the reaction Zr(CH3O)(MeCp)2(CH3)* → Zr(CH3O)(MeCp)2* + CH3* on Al-terminated D023-ZrAl3(110) was studied in rev-vdW-DF2, where its TS Zr···C distance (bond cleavage) equals 3.28 Å, its modulus of the imaginary harmonic frequency of the transition structure on a rigid slab equals 64 1/cm, its q_ads(TS), net Bader charge equals -0.72 e and its zero-point vibrational energy correction to the forward reaction barrier equals -0.04 eV.